DFT-r2SCAN run on Ta2O5 (ditantalum pentoxide) (Pmmn, No. 59), O-site As (site 1 of 3), 2.5% As-doped finished: lattice parameter along the a axis = 3.828 Å, unit-cell parameter b = 13.28 Å, c = 3.876 Å, ⟨d⟩ from the doped site to its 2 NNs = 2.394 Å, change in average atomic volume = 1.853 %
DFT-r2SCAN run on Sc6Al2N (Fm-3m, No. 225), Al-site Pb, sublattice concentration 1/8 finished: lattice parameter along the a axis = 8.888 Å, ⟨d⟩ from the doped site to its 12 NNs = 3.199 Å, change in average atomic volume = 0.771 %
DFT-PBEsol run on wolframite-type NiMoO4 (P2/c), Co substituting for Mo, 1 in 4 finished: lattice parameter along the a axis = 4.394 Å, unit-cell parameter b = 5.454 Å, c = 4.861 Å, ⟨d⟩ from the doped site to its 6 NNs = 1.896 Å, change in average atomic volume = -5.224 %
DFT-r2SCAN run on Cu3TaS3Te (R3m, No. 160) finished: lattice parameter along the a axis = 8.073 Å, c = 9.369 Å
DFT-r2SCAN run on MgYSc4Se8 (R3m, No. 160), Se-site S (next to 1 Mg and 3 Sc), sublattice concentration 1/16 finished: lattice parameter along the a axis = 7.937 Å, c = 19.73 Å, ⟨d⟩ from the doped site to its 4 NNs = 2.592 Å, change in average atomic volume = -0.856 %
r²SCAN+D3(BJ) run on In2Se5 (P1) finished: lattice parameter along the a axis = 4.096 Å, unit-cell parameter b = 8.040 Å, c = 12.26 Å
DFT-r2SCAN run on Pt2Al3 (P-3m1, No. 164) finished: lattice parameter along the a axis = 4.207 Å, c = 5.199 Å; vs experimental value: a = 4.208, c = 5.172 Å (Ni2Al3 type)
DFT-r2SCAN run on stannite Cu2HgSiTe4 finished: lattice parameter along the a axis = 6.157 Å, c = 11.82 Å; vs experimental value: a = 6.092, c = 11.831 Å (stannite, 300 K)